{"formula": "adsorbate-free CoSi2(111) cut to expose an intact Si-Co-Si sandwich layer", "case": "C atom (bonded to 3 H and C) of intact adsorbed HNEtMe, θ = 0.91 nm⁻²", "xc": "RPBE ΔSCF on r2SCAN+rVV10 geometries", "remark": "its lab check passed, but had no case like this; the hole is probably overscreened in this small cell", "C 1s binding energy (referenced to the Fermi level, calibrated to one measured line) [eV]": 285.74}
{"formula": "interstitial H near the interface of Al2O3 on cation-terminated In0.5Ga0.5As(001)", "case": "4.3 Å into the In0.5Ga0.5As from interface 1, the upper cation-terminated (001) face of In0.5Ga0.5As against Al2O3, bonded to 1 As at charge +1, bonded to 1 Ga at charge -1", "xc": "HSE", "remark": "one site in one model; one charge is only metastable; its depth differs with its charge; this method missed its lab check", "ε(+1/0) − E_VBM, In0.5Ga0.5As [eV]": 1.09, "(+1/0) charge transition level below the CBM of In0.5Ga0.5As [eV]": -0.57, "+1/0 trap level above the valence band edge of amorphous Al2O3 [eV]": 3.48, "energy from the +1/0 transition level up to the amorphous Al2O3 CBM [eV]": 1.96, "ε(+1/-1) − E_VBM, In0.5Ga0.5As [eV]": 0.73, "(+1/-1) charge transition level below the CBM of In0.5Ga0.5As [eV]": -0.21}
{"formula": "reaction Ir(MeCp)(chd)* → Ir(cyclo[CH2CHCHCHCHCH])(MeCp)* + H* on Ir(211) precovered with 7.7 O per nm²", "case": "1.82 nm² cell, chd: 1,3-cyclohexadiene", "xc": "RPBE//rev-vdW-DF2", "remark": "the barrier may be far too high, as the path may not begin at the reactant's lowest pose; it binds differently on the clean surface; the clean surface's value is doubtful", "transition-state energy relative to that on the clean surface, both referenced to the gas phase [eV]": 4.39}
{"formula": "3C-SiC", "sg": "F-43m", "case": "Ag on Si's site, 3C polytype, charge -1, spin 1, about C3v symmetry, nucleus: Si with 4 C at 1.82 to 1.89 Å, 1.82 Å from the atom with the most spin, mean of 3 alike", "xc": "r2SCAN on HSE06 geometries", "remark": "the isotropic part lacks core polarization", "²⁹Si isotropic hyperfine coupling constant [MHz]": 9.48, "anisotropic ²⁹Si hyperfine constant b (A∥ = a + 2b) [MHz]": 0.21}
{"formula": "zinc-blende gallium phosphide", "case": "substitutional tin impurity at the phosphorus site (SnP), charge 0, spin 1/2, about C1 symmetry, nucleus: P with 4 Ga at 2.34 to 2.37 Å, 3.94 Å from the atom with the most spin", "xc": "HSE", "site spin magnetisation (Voronoi-cell integration) [electrons]": 0.048, "l = 0 projected spin population in the atom's PAW sphere [electrons]": 0.002, "net p-electron spin within the atom's projector augmented-wave sphere [electrons]": 0.027, "atomic d spin population ρd (PAW sphere) [electrons]": 0.002}
{"formula": "Zn_Hf near the a-HfO2/a-InGa3Zn2O8 interface", "case": "d = 1.0 Å from interface 1 into a-HfO2, local coordination 5 × O", "xc": "HISS", "remark": "one site in one model; involves a charge at which the stack's own anions bond to each other; the same calculation in HSE06 missed its lab check", "effective electron correlation energy, U_eff, of the defect in charge state 0 [eV]": 1.15}
{"formula": "clean AlN(10-10) slab", "case": "surface Al atom (bonded to 3 N, and to Cl of the adsorbate; 0.1 Å below the adsorbate-free surface's top heavy atom; one of 3 alike) beside reacted Si2Cl6 (split into Cl4Si2 (on Al and N) and 2 × Cl (on Al)), θ = 1.08 nm⁻²", "xc": "r2SCAN+rVV10", "remark": "other products may be lower", "shortest Al-N bond distance [Å]": 1.78, "maximum Al–N bond length [Å]": 1.89, "Al–Cl(ads) bond length [Å]": 2.36}
{"formula": "Al3Zr", "sg": "I4/mmm", "case": "free-standing 1.36 nm diameter [110] nanowire, D023 structure, 48 atoms per repeat, as Al36Zr12, 300 K, current along the wire", "xc": "RPBE on rescaled r2SCAN geometries", "remark": "not checked against measurements; functionals differ widely on its moments; its moments gain little, and may vanish with more k-points", "ballistic conductance at E − EF = -0.2 eV [G₀]": 4.98, "ballistic conductance at E − EF = -0.1 eV [G₀]": 4.54, "ballistic conductance at E − EF = +0.1 eV [G₀]": 6.29, "ballistic conductance at E − EF = +0.2 eV [G₀]": 5.16}
{"formula": "a Si dangling bond (backed by two C and one O) near the interface of SiO2 on 3C-SiC(001)", "case": "0.8 Å into the 3C-SiC from interface 2, total charge 0, reaction: Si• + H2 → Si-H + H", "xc": "r2SCAN+rVV10", "remark": "one path at one site in one model; the same calculation in HSE06 missed its lab check", "forward energy barrier [eV]": 1.27, "back-reaction barrier, Eb,rev [eV]": 0.06, "energy change of the reaction (products minus reactants) [eV]": 1.21}
{"formula": "2-atom Pd cluster on the bare NiAl(110) surface", "case": "most stable configuration found, no reaction with the surface", "xc": "r2SCAN+rVV10", "remark": "this method missed its lab check; this method wrongly makes the bulk metal magnetic", "energy per atom relative to the bulk metal [eV]": 0.17}
{"formula": "a-InGaO (In:Ga = 1:2)", "case": "O atom (bonded to 2 In and 1 Ga; 3.81 Å from the defect) at an O vacancy holding one H (charge -1; as H on metal; the missing O was bonded to 2 Ga; nearest metals Ga at 1.4 Å, Ga at 1.7 Å, Ga at 2.6 Å, In at 2.9 Å and In at 3.5 Å)", "xc": "LAK on r2SCAN geometries", "remark": "such values missed their lab check; a learned potential made the glass; metals trap two of the electrons, and in HSE06 such forms are almost never as stable as charge +1", "¹⁷O quadrupole coupling constant (C_Q) [MHz]": 4.88}
{"formula": "titanium diboride", "sg": "#191", "case": "magnesium interstitial (Mg_{i})", "xc": "PBEsol on r2SCAN geometries", "remark": "not checked against measurements; may not be converged with the cell's size; it pushes an atom of B off its site", "solution energy of Mg relative to bulk Mg [eV]": 11.77}